Calculated properties

At the HSE06 level, Cl on O's site next to F on O's site in monoclinic ZrO2 (space group P21/c) (charge -1, spin 1/2, on the O site with 3 Zr at a mean 2.09 Å and the O site with 3 Zr at a mean 2.09 Å, about C1 symmetry, nucleus: Zr with 7 O at 2.06 to 2.26 Å, 3.19 Å from the atom with the most spin) (remark: hardly checked against measurements for such a metal; this charge is never the stable one; much of the isotropic part may be the PAW potential's error; the isotropic part is numerically unsure by about 3 MHz; the orbital term is left out, and may be large; the isotropic part lacks core polarization) shows a ⁹¹Zr hyperfine interaction tensor eigenvalue closest to zero of 12.6 MHz, a zirconium-91 principal hyperfine coupling (intermediate in magnitude) of 27.7 MHz and a largest-magnitude principal value of the ⁹¹Zr hyperfine tensor of 32.4 MHz.
According to HSE06, C on O's site next to Sc on Hf's site in HfZrO4 (space group Pc) (polar orthorhombic phase, Hf and Zr in alternate (001) planes, charge 0, spin 1/2, on the O site with 2 Hf and 1 Zr at a mean 2.11 Å, about C1 symmetry, nucleus: Zr with 6 O at 2.04 to 2.34 Å and 1 C at 2.36 Å, 2.36 Å from the atom with the most spin) (remark: this charge is never the stable one; the isotropic part is numerically unsure by about 3 MHz; the isotropic part lacks core polarization) has a ⁹¹Zr hyperfine interaction tensor eigenvalue closest to zero of -71.8 MHz, a zirconium-91 principal hyperfine coupling (intermediate in magnitude) of -72.0 MHz and a largest-magnitude principal value of the ⁹¹Zr hyperfine tensor of -98.6 MHz.
According to HSE06, a Si-on-Al substitution complexed with a Zr-on-Al substitution (SiAl–ZrAl) in Al1 N1 (charge +1, spin 1/2, about C1 symmetry, nucleus: Zr with 5 N at 2.03 to 2.73 Å, part of the defect and with the most spin) (remark: hardly checked against measurements for such a metal; much of the isotropic part may be the PAW potential's error; the isotropic part is numerically unsure by about 3 MHz; the orbital term is left out, and may be large; the isotropic part lacks core polarization) has a ⁹¹Zr hyperfine interaction tensor eigenvalue closest to zero of 58.9 MHz, a zirconium-91 principal hyperfine coupling (intermediate in magnitude) of 62.5 MHz and a largest-magnitude principal value of the ⁹¹Zr hyperfine tensor of 115 MHz.
According to HSE06, a F-on-O substitution complexed with a Zr-on-La substitution (FO–ZrLa) in A-type La2O3 (charge -1, spin 1/2, on the O site with 6 La at a mean 2.73 Å, about C1 symmetry, nucleus: Zr with 5 O at 2.05 to 2.20 Å, part of the defect, 4.22 Å from the atom with the most spin) (remark: the cell is far too small for this state; the isotropic part is numerically unsure by about 3 MHz; the isotropic part lacks core polarization) has a ⁹¹Zr hyperfine interaction tensor eigenvalue closest to zero of -0.55 MHz, a zirconium-91 principal hyperfine coupling (intermediate in magnitude) of 2.41 MHz and a largest-magnitude principal value of the ⁹¹Zr hyperfine tensor of 2.78 MHz.
According to HSE06, Zn on Al's site next to Zr on Al's site in alpha-Al2O3 (space group R-3c) (charge +1, spin 1/2, about C1 symmetry, nucleus: Zr with 6 O at 1.96 to 2.19 Å, part of the defect, 4.28 Å from the atom with the most spin) (remark: the isotropic part is numerically unsure by about 3 MHz; the isotropic part lacks core polarization) has a ⁹¹Zr hyperfine interaction tensor eigenvalue closest to zero of 0.39 MHz, a zirconium-91 principal hyperfine coupling (intermediate in magnitude) of -0.46 MHz and a largest-magnitude principal value of the ⁹¹Zr hyperfine tensor of 0.52 MHz.
At the HSE06 level, a C-on-O substitution complexed with a Zr-on-Hf substitution (CO–ZrHf) in orthorhombic Hf1 O2 (space group Pca2_1) (charge +1, spin 1/2, on the O site with 4 Hf at a mean 2.18 Å, about C1 symmetry, nucleus: Zr with 7 O at 1.97 to 2.80 Å and 1 C at 2.25 Å, part of the defect, 2.25 Å from the atom with the most spin) (remark: the isotropic part is numerically unsure by about 3 MHz; the electron may be partly the host's own; the isotropic part lacks core polarization) shows a ⁹¹Zr hyperfine interaction tensor eigenvalue closest to zero of 5.62 MHz, a zirconium-91 principal hyperfine coupling (intermediate in magnitude) of 6.80 MHz and a largest-magnitude principal value of the ⁹¹Zr hyperfine tensor of 7.32 MHz.